Computed values

According to PBEsol on HSE06 geometries, the Nb-F pair (Nb$_{Zr}$–F$_{O}$) in m-ZrO$_2$ (charge 0, spin 1, on the O site with 3 Zr at a mean 2.09 Å, about C1 symmetry, nucleus: Nb with 6 O at 2.09 to 2.28 Å and 1 F at 2.22 Å, part of the defect and with the most spin) (remark: transition-metal guests' couplings missed their lab check; the orbital term is left out, and may be large) has an anisotropic hyperfine constant b of ⁹³Nb (A∥ = a + 2b) of -23.7 MHz.